Calculated properties

Compound & Space group & Case & Theory & Remark & Result \\
\hline
Mg₂CdZnO₄ & P4/mmm & (100) in-plane biaxial strain of -1.5%, no out-of-plane cell relaxation & WC & - & E(ε) − E(0) 6.045 meV per atom; mean biaxial stress (tension positive) -6.070 GPa \\
Fe₃Ni₃O₈ & Imm2 & uniaxial strain ε = +0.8% along [001] & MACE-MPA-0 (machine-learned potential) & - & E(ε) − E(0) 0.285 meV per atom; uniaxial stress (tension positive) 1.070 GPa \\
Pt₂Ru₂GeSi₃ & Pm & (001)-plane biaxial strain: +3% & DFT-r2SCAN & - & E(ε) − E(0) 24.71 meV per atom; mean biaxial stress (tension positive) 8.755 GPa \\
Ca₂FeO₃Cl & - & two-dimensional structure, +1% in-plane biaxial strain & SevenNet-0 (machine-learned potential) & - & E(ε) − E(0) 1.791 meV per atom; mean normal membrane stress (tension positive) 2.620 N/m \\
chloromagnesite (MgCl₂) & - & (0001) in-plane biaxial strain of +2.4%, no out-of-plane cell relaxation & PBE+D3(BJ) & - & E(ε) − E(0) 6.678 meV per atom; mean biaxial stress (tension positive) 1.966 GPa \\
SiO₂ & C2 & (001)-plane biaxial strain: -2% & non-SCC DFTB (tight binding) & - & E(ε) − E(0) 3.796 meV per atom; mean biaxial stress (tension positive) -1.438 GPa \\
MoSeTe & P3m1 & under +1.5% shear between [112̄0] and [0001] & rev-vdW-DF2 & - & E(ε) − E(0) 0.294 meV per atom; shear stress component 0.262 GPa \\
Cu₆STe₅ & Pmm2 & (001)-plane biaxial strain: +1.5% & DFT-r2SCAN & doubtful: it includes the strain energy of another functional's geometry & E(ε) − E(0) 0.287 meV per atom \\
Ga₆AlInP₈ & Pm & uniaxial strain ε = +0.8% along [010] & CHGNet 0.3.0+D3(BJ) (machine-learned potential) & - & E(ε) − E(0) 0.175 meV per atom; uniaxial stress (tension positive) 0.346 GPa \\
AgPd₂FeO₄ & C2/m & (001)-plane biaxial strain: -3% & CHGNet 0.3.0 (machine-learned potential) & - & E(ε) − E(0) 9.920 meV per atom; mean biaxial stress (tension positive) -3.640 GPa \\
InGa₃Al₂As₆ & P3m1 & (112̄0)-plane biaxial strain: -1% & DFT-PBEsol & - & E(ε) − E(0) 2.174 meV per atom; mean biaxial stress (tension positive) -1.417 GPa \\
CsSnI₂Br perovskite & P4/mmm & uniaxial strain ε = -0.75% along [100] & DFT-PBEsol & - & E(ε) − E(0) 0.409 meV per atom; uniaxial stress (tension positive) -0.348 GPa \\